Computed values

formula; symmetry; system; method; remark; result
YNi4Ga intermetallic; Cmmm; -; PET-OMat-S (machine-learned potential); -; "GH 67.16 GPa; E_Hill 173.9 GPa; Hill-averaged Poisson ratio 0.295; aggregate compressional wave velocity VP 5.463 km s⁻¹; aggregate shear-wave velocity VS 2.947 km s⁻¹; Debye temperature ΘD from the average sound velocity 405.6 K"
antiperovskite Mn3HgN; Pm-3m; -; MS2; not the ground state; "mean density of states in a window of roughly ±0.2 eV centred on EF 0.416 states/eV per atom; spin polarization near EF -57.58 %; largest atomic spin magnetic moment 3.400 μB"
TaNbWRu intermetallic; P4mm; -; SevenNet-0 (machine-learned potential); -; "single-crystal elastic constant C44 49.48 GPa; Hill-averaged Poisson ratio 0.421; aggregate compressional wave velocity VP 4.267 km s⁻¹; aggregate shear-wave velocity VS 1.575 km s⁻¹; Debye temperature ΘD from the average sound velocity 207.2 K"
tantalum tin vanadium sulfide (Ta2SnVS8); Pmm2; -; PBEsol+DMFT; -; "largest lasting magnetic moment of any d shell in the paramagnetic regime 1.135 μB; largest equal-time local magnetic moment of any d shell 2.059 μB; quasiparticle mass renormalization 1.814"
barium phosphide (BaP3); C2/m; +3% biaxial strain in the (100) plane; hybrid DFT (HSE06); -; computed minimum direct band gap 1.335 eV
CaGa2SiN4; I-42m; at 3 GPa; SevenNet-l3i5 (machine-learned potential); -; V/N 11.8 Å³ per atom
cobalt tantalum silicide (Co2TaSi2); I4/mmm; -; DFT-LDA; -; V/N 12.2 Å³ per atom
niobium tungsten silicide (NbW2Si6); C222; -; PET-OMat-S (machine-learned potential); -; lowest optical phonon frequency at Γ (imaginary shown as negative) 139.6 1/cm